DFT results

1. HfSTe, sheet: RPBE work function Φ 4.8 eV
2. KFe2As2 (space group I4/mmm), (101) surface, 7.2 Å film: PBE γ_surf 0.8 J m-2
3. tungsten titanium nitride (WTiN2) (space group P-3m1), neutral N vacancy defect (VN), simulation box of 36 atoms: r2SCAN DOS near E_F (about ±0.4 eV) 0.338 states/eV per atom
4. WO3 (space group Cmcm): r2SCAN a 5.468 angstrom, lattice parameter b 5.506 angstrom, c-axis lattice parameter 7.430 angstrom
5. bismuth(III) sulfide, substitutional Sb impurity at the S site (SbS) (3-fold site) in a sheet, site fraction 1/18: r2SCAN substitutional energy 1.8 eV
6. Ga4AlN3P2 (space group Cm), substitutional C impurity at the N site (CN) (next to 3 Al and 1 Ga), site fraction 1/9: r2SCAN DOS near E_F (about ±0.4 eV) 0.065 states/eV per atom
7. bismuth telluride iodide (space group P6_3mc), substitutional S impurity at the I site (SI), site fraction 1/8: HSE06 calculated largest energy gap near the Fermi level 1.382 eV, calculated energy of the lowest unoccupied state relative to the highest occupied state 0.000 eV, net magnetic moment of the simulation cell (spin only) 0.999 μB, largest local spin magnetic moment μ_spin 0.264 μB; vs expt.: undoped BiTeI (P3m1): optical gap 0.45 eV (295 K, indirect edge, includes energy of participating phonon, absorption edge)
8. beta-Si3N4 (space group P63/m): PBEsol a 7.625 angstrom, c-axis lattice parameter 2.910 angstrom, D_calc 3.179 g/cc, mean nearest-neighbour distance 1.736 angstrom, smallest interatomic separation 1.733 angstrom; vs expt.: a = 7.608, c = 2.911 Å (β (hP14)), density 3.2 g/cm³ (ceramic, hot-pressed, >95% Si3N4)